Calculated properties

formula	space group	system	method	heat of solution of Cl on N's site [eV]	heat of solution of Cl on N's site at saturation [eV]	change of volume by one atom of Cl on N's site [Å³]
YTaN2	Pnma	dilute Cl solute	DFT (r2SCAN)	0.99	4.07	10.6
orthorhombic HfTi₄N₆	Cmcm, #63	dilute limit of Cl doping	DFT (r2SCAN)	1.14	3.16	9.3
ZnHf4N3	P63/mmc	dilute Cl solute	DFT (r2SCAN)	1.38	3.97	7.8